Simulation summary

We ran r²SCAN ΔSCF on r²SCAN+rVV10 geometries on a C atom (bonded to 3 H and C) of intact adsorbed BuSH on bare Si(100) p(2×2) surface with tilted dimers (coverage 0.85 × 10¹⁴ cm⁻²) (remark: its lab check passed, but had no case like this) and found that its C 1s core ionization energy (relative to the vacuum level of the surface with no adsorbate, calibrated using one experimental peak) is 289.77 eV.

We ran PBE0-D3(BJ) on the gas-phase reaction RuCpEt(CO)2 + H2 → RuCpH(CO)2 + C2H6 and found that its magnitude of the imaginary vibrational frequency at the first-order saddle point is 1029 cm^-1, its d(H-H) of the breaking bond in the transition state is 1.125 angstrom, its Ru-C distance of the breaking bond at the TS is 2.258 angstrom, its r‡(C···H), forming is 1.477 angstrom and its r‡(Ru···H), forming is 1.683 angstrom.

When the reaction HfCl4 → HfCl3* + Cl* at a full inhibitor layer of ethanol (bound by EtOH → C2H5O* + ½ H2; 6.7 per nm²) on W (110), bare (1.48 nm² of surface per supercell) is calculated with r²SCAN+rVV10 (remark: not checked against measurements; a product has no bond to the surface, and might desorb; includes a rearrangement of the surface; the inhibitors move aside, over an unknown barrier), the energy of the adsorbed products relative to the separated reactants is -1.21 eV.

When hexagonal LiIr (space group P6̄m2, hexagonal) ((101̄0)-oriented single crystal, current in the (101̄0) plane at 90° to [1̄21̄0], completely diffuse boundary scattering at the surfaces) is calculated with r²SCAN + a Boltzmann size-effect model (remark: not checked against measurements; its bulk resistivity comes from a calculation that missed its lab check), the film resistivity ρ at t = 5 nm, T = 295 K is 2800 uOhm cm, the film resistivity ρ at t = 10 nm, T = 295 K is 2060 uOhm cm and the film resistivity ρ at t = 20 nm, T = 295 K is 1630 uOhm cm.

When an O atom (bonded to 1 In, 1 Ga and 1 Zn at 1.82 to 2.08 Å) in a-InGaZnO (In:Ga:Zn = 1:3:2) (quenched, defect-free, sample ID 5) is calculated with LAK on r²SCAN geometries (remark: such values missed their lab check; a learned potential made the glass), the ¹⁷O NMR quadrupolar coupling parameter C_Q is 5.07 MHz.

We ran r²SCAN on r²SCAN+rVV10 geometries on a surface In atom (bonded to 4 O, and to I of the adsorbate; 0.7 Å below the adsorbate-free surface's top heavy atom) beside reacted SiH2I2 (split into SiH2 (on O), I (on Zn) and I (on In)) on amorphous InGaZnO₄ with 6.9 OH groups/nm² (coverage 0.86 × 10¹⁴ cm⁻²) (remark: one small patch, and a learned potential made the glass; the surface is metastable, as it has a lower form; other products may be lower) and found that its atoms-in-molecules (AIM) charge on In in the ground state is 1.78 e and its final-state Bader charge of In, including the core-hole charge is 2.14 e.

When an O atom (bonded to 1 Ga and 3 Zn at 1.93 to 2.09 Å) in a-InGaZnO (In:Ga:Zn = 1:3:6) (quenched, defect-free, sample ID 1) is calculated with HSE06 on r²SCAN geometries (remark: such values missed their lab check; a learned potential made the glass; the sign means little, as η is near 1), the ¹⁷O NMR quadrupolar coupling parameter C_Q is -1.24 MHz.

When the gas-phase reaction BH2Ph → BH2 + Ph is calculated with a collision-limit estimate on ωB97M-V//PBE0-D3(BJ) (remark: not checked against measurements), the upper bound on log10(k∞/s⁻¹) at 200 °C is -37.6, the upper bound on log10(k∞/s⁻¹) at 300 °C is -27.8 and the upper bound on log10(k∞/s⁻¹) at 400 °C is -20.8.

When the reaction O-H* + RuO4 → O* and (RuO4·H)* on O-terminated TiN(111) with 1 ML O on the sites of the next N layer and H on 1/3 of the O atoms (supercell area 0.93 nm², p_gas = 10 Pa) is calculated with transition-state theory on optB88-vdW//r²SCAN+rVV10 (remark: r2SCAN+rVV10 missed its lab check on sticking probabilities; includes a rearrangement of the surface), the log10(net TOF / s⁻¹) at 150 °C, without competing reactions is 4.3, the log10(net TOF / s⁻¹) at 250 °C, without competing reactions is 4.3, the log10(net TOF / s⁻¹) at 350 °C, without competing reactions is 4.2 and the log10(net TOF / s⁻¹) at 450 °C, without competing reactions is 4.2.

When an O atom (bonded to C, and to Cu of the surface; accepting an H bond from O) of intact adsorbed hexafluoroacetylacetone (enol) on bare (111)-oriented copper surface (coverage 1.14 × 10¹⁴ cm⁻²) is calculated with PBEsol ΔSCF on r²SCAN+rVV10 geometries (remark: not checked against measurements), the core-level O 1s binding-energy shift (relative to O bonded to C in gaseous Hhfac, after adding the adsorbate-free surface's work function) is -3.33 eV.

When one CO molecule in amorphous SiC:H with a hydrogen content of 42 at.% (simulation cell Si₄₀C₄₄H₆₀) is calculated with r²SCAN+rVV10 (remark: not checked against measurements; the glass is a bond-switching model; for the intact gas, which may also react with the glass), the E(host + gas) − E(host) − E(free gas) at the most stable site (median of 5 cells) is -0.09 eV and the median of the minimum-energy-site solution energies of 5 cells (ZPVE included, free gas as reference, negative means bound) is -0.05 eV.

When a capacitor stack at 0 V (film: wurtzite Al₀.₇₅Sc₀.₂₅N (0001), both electrodes: Zr-terminated ZrB₂ (0001)) (thickness 8 cation layers, zigzag-chain ordering of the minority cation, ZrB₂ in the AlB₂ structure strained to the film's in-plane lattice, single domain, abrupt interfaces) is calculated with r²SCAN+rVV10 (remark: the same calculation in HSE06 missed its lab check; carriers spilled into the film in r2SCAN+rVV10, so barriers and fields reflect a pinned band edge, not the interface), the E_C − E_F at the interface that the polarisation points away from is 0.00 eV, the conduction-band offset from the electrode Fermi level (P toward the interface) is 1.98 eV, the hole barrier height for polarization directed away from the interface is 4.28 eV and the E_F − E_V at the interface that the polarisation points towards is 2.29 eV.

We ran DD-RSH-CAM on Al_Zr in monoclinic ordered Hf₀.₅Zr₀.₅O₂ (space group P2₁, monoclinic) (atomically ordered alloy) (remark: this method missed its lab check) and found that its transition level (+/−) above E_v is 2.06 eV and its transition level (+/−) below E_c is 4.68 eV.

When CH2CHCCH adsorbed on Mo/Si-terminated tetragonal MoSi2(110) is calculated with RPBE//rev-vdW-DF2 (remark: the same calculation in rev-vdW-DF2 missed its lab check), the adsorption energy (negative values indicate binding) is -2.15 eV and the formation energy ΔE_f with respect to gaseous CH₄ and H₂ is 4.97 eV.

When Hf(MeCp)2Me(OMe) adsorbed on amorphous SiO2 with 2.1 OSiMe3 and 2.1 OH per nm² (associative (non-dissociative) adsorption at 0.69 nm⁻²) is calculated with r²SCAN+rVV10 (remark: one small patch, and a learned potential made the glass; the surface is metastable, as it has a lower form), the shortest hydrogen bond donated by surface O-H groups, H···O distance is 1.62 angstrom, the largest change in d(Hf–O) from the free to the adsorbed molecule is 0.074 angstrom, the largest change in d(Hf–C) from the free to the adsorbed molecule is -0.056 angstrom and the largest change in d(C–O) from the free to the adsorbed molecule is 0.026 angstrom.

When O_i defect in amorphous In-Ga-Zn oxide, cation ratio In:Ga:Zn = 2:1:1 (peroxide-type site, coordination in charge state 0: O_a (Ga 2.09 Å, In 2.29 Å), O_b (In 2.18 Å, In 2.19 Å), Fermi level: CBM, reference: ½O₂) is calculated with HISS (remark: a learned potential made the glass; not checked against measurements, and a related check on crystals missed; a single hole may be bound too weakly; one site in one model), the defect formation energy E^f[X^q] for q = -1 is -0.07 eV.

We ran RPBE//r²SCAN+rVV10 on the reaction 1/2 Cl2(g) → Cl(surface) on Mo(110), with half a layer of O in threefold hollows (2×1), after adsorbing 10.7 Cl per nm² (1.12 nm² cell) (remark: r2SCAN+rVV10 missed its lab check; a rebuilt layer, which a real surface needn't reach) and found that its integral reaction energy at this coverage, averaged from zero coverage is -1.18 eV and its mean ΔE_rxn from 7.2 nm⁻² up to this coverage is -1.00 eV.

We ran unimolecular rate theory on ωB97M(2)//PBE0-D3(BJ) on gaseous WOI4 (at 10 Pa with 100 Pa N₂ as the bath gas) (remark: the same calculation in ωB97M-V missed its lab check on main-group rates) and found that its upper bound on the total one-step unimolecular decomposition rate constant, as log10(k/s⁻¹), at 100 °C is -1.4, its upper bound on the total one-step unimolecular decomposition rate constant, as log10(k/s⁻¹), at 200 °C is 1.4, its upper bound on the total one-step unimolecular decomposition rate constant, as log10(k/s⁻¹), at 300 °C is 3.1, its upper bound on the total one-step unimolecular decomposition rate constant, as log10(k/s⁻¹), at 400 °C is 4.1 and its lower bound on the temperature at which the total one-step unimolecular decomposition rate reaches 0.01 s⁻¹ is 85 °C.

When an In atom (bonded to 5 O at 2.03 to 2.19 Å) in amorphous ternary oxide containing indium and gallium in a mole ratio of 2 to 1 (quenched, defect-free, sample ID 2) is calculated with HSE06 on r²SCAN geometries (remark: such values missed their lab check, which had only other elements; a learned potential made the glass), the nuclear quadrupole interaction constant C_Q(¹¹⁵In) is 167 MHz.

When the etch step *Ga + *NH2 + HF(g) → *Ga-F + NH3(g) (HF turning NH2 into NH3; once the site has reacted with 2 HF) on bare (101̄0) surface of GaN (simulation box with 0.99 nm² in-plane area) is calculated with r²SCAN+rVV10 (remark: charges from the smooth valence density), the Bader charge on the reacting N in the TS is -1.50 e, the Bader charge on the reacting F in the TS is -0.75 e and the Bader charge on the reacting H in the TS is 0.61 e.

We ran LAK on r²SCAN geometries on an O atom (bonded to 1 In and 3 Zn; 3.76 Å from the defect) at interstitial H (charge +1; as a hydroxyl; nearest metals Zn at 2.5 Å, Zn at 2.5 Å, Zn at 2.5 Å, Zn at 2.6 Å and Zn at 2.7 Å) in amorphous ternary oxide containing indium and zinc in a mole ratio of 1 to 5 (remark: such values missed their lab check; a learned potential made the glass) and found that its ¹⁷O NMR quadrupolar coupling parameter C_Q is 2.03 MHz.

When Ge replacing Al at the coherent twin interface with (111) twin plane in cubic Al (space group Fm3̄m, cubic) (bulk site taken as the zero of energy) is calculated with RPBE on rescaled r²SCAN geometries (VASP) (remark: not checked against measurements), the site energy at 0.0 Å from the fault center (hexagonal stacking) is -0.052 eV and the site energy at 2.3 Å from the fault center (cubic stacking) is -0.012 eV.

When the reaction O-H* + ZrCl4 → O-ZrCl3* + HCl (first ligand exchange) on hydroxylated monoclinic HfO2(001), with 7.6 bridging OH per nm² (simulation box cross-sectional area: 1.06 nm2) is calculated with transition-state theory on HSE06-D3(BJ)//r²SCAN+rVV10 (remark: r2SCAN+rVV10 missed its lab check on barriers; a higher saddle may lie on the way; a lower path may exist; the products lie above the transition state), the common logarithm of the rate coefficient in s⁻¹ for reaction from the adsorbed state at T = 100 °C is -2.4, the common logarithm of the rate coefficient in s⁻¹ for reaction from the adsorbed state at T = 200 °C is 0.9, the common logarithm of the rate coefficient in s⁻¹ for reaction from the adsorbed state at T = 300 °C is 3.0 and the common logarithm of the rate coefficient in s⁻¹ for reaction from the adsorbed state at T = 400 °C is 4.5.

When anatase TiO₂ with 4 Ti replaced by Ta and 1 Ti vacancy per 16 f.u. (lowest-energy configuration found, zero stress, space group C2, axes of the ideal anatase cell with a ≤ b) is calculated with LDA (remark: not checked against measurements; functionals disagree on whether it's polar; includes local shifts around the defects), the average polar displacement of Ti along a is 0.006 angstrom, the site-averaged Ti polar displacement δ_b is 0.006 angstrom and the site-averaged Ti polar displacement δ_c is 0.000 angstrom.

We ran r²SCAN on Ta,N-codoped polar orthorhombic HfO₂ (Pca2₁) with Ta on 3.12% of cation sites and N on 1.56% of anion sites (0 GPa, Hf₃₁TaO₆₃N quasirandom supercell, single configuration) (remark: not checked against measurements) and found that its direction-averaged optical permittivity is 4.79.

We ran r²SCAN on layered hexagonal (held flat) AlN (clamped to the wurtzite phase's (0001) plane at +1% biaxial strain) (remark: not checked against measurements) and found that its energy referenced to the wurtzite film is 363.1 meV per formula unit.

We ran ωB97M-V/C-PCM//B3LYP-D4 with no outer waters on [Sb(OH)₆]⁻ + HF = [SbF(OH)₅]⁻ + H₂O (aqueous) (remark: not checked against measurements, and ωB97M-V/SMD's mean absolute error on binding constants is 8.1 log units) and found that its log K_eq at 25 °C is 8.6.

When a N3≡Ga• dangling bond near the Si₃N₄/Al₀.₂₅Ga₀.₇₅N polar-face interfaces (0.6 Å into the Al0.25Ga0.75N from interface 1, the metal face, (0001), of Al0.25Ga0.75N against Si3N4, total charge +1, reaction: Ga-H + H on an anion → bare Ga + H2) is calculated with HSE (remark: one path at one site in one model; not checked against measurements), the E_a,fwd is 1.35 eV, the energy of the transition state relative to the final state is 0.40 eV and the ΔE = E_final − E_initial is 0.94 eV.

We ran scalar-relativistic MP2 on the isolated neutral Sc–Br diatomic system (state: lowest found, energy reference: free atoms) (remark: not checked against measurements) and found that its pair potential V(r) at r = 2.2 Å is -3.889 eV.

When wurtzite Al0.75Sc0.25N with Mg on 12.5% of the cation sites and compensating vacancies on 4.17% of the N sites (stress-free, one quasi-random Al30Sc12Mg6N46 cell) is calculated with LDA, the c-axis longitudinal speed of sound under open-circuit conditions is 8.32 km/s.

We ran LAK on r²SCAN geometries on an In atom (bonded to 6 O at 2.07 to 2.65 Å) in amorphous ternary oxide containing indium and gallium in a mole ratio of 3 to 1 (quenched, defect-free, sample ID 1) (remark: such values missed their lab check, which had only other elements; a learned potential made the glass) and found that its nuclear quadrupole interaction constant C_Q(¹¹⁵In) is -222 MHz.

We ran HSE on substitutional oxygen on the selenium sublattice of a suspended 2H-WSe₂ monolayer at 2% compressive biaxial strain and found that its thermodynamically stable charge state with the Fermi level at mid-gap is 0.00 e and its only thermodynamically stable charge state is 0.00 e.